First-principles data

crystal; space group; method; formation enthalpy [eV/atom]
Ag₂TiSeTe₂; Cmc2₁, #36; BEEF-vdW; -0.4